We ran LDA (charged gate) on H/Si4Ge2/H under 0.5% tensile strain at a sheet electron density of 4×10¹² cm⁻² and found that its bandgap Stark shift is -195 meV.

When H|Si4|CH3 at +0.5% strain with 17×10¹² electrons per cm² is calculated with r2SCAN, the bandgap Stark shift is -47 meV.